First-principles data

Calculations on an In atom (bonded to 5 O; 3.93 Å from the defect) at interstitial H (charge -1; as a hydroxyl; nearest metals Ga at 2.4 Å, Zn at 2.7 Å, In at 2.7 Å, Ga at 2.9 Å and Ga at 3.0 Å) in a-InGaZnO4 with HSE06 on r2SCAN geometries (remark: such values missed their lab check, which had only other elements; a learned potential made the glass; metals trap two of the electrons, and in HSE06 such forms are almost never as stable as charge +1; includes a lasting rearrangement of the glass) yield a quadrupole coupling C_Q of ¹¹⁵In of 113 MHz.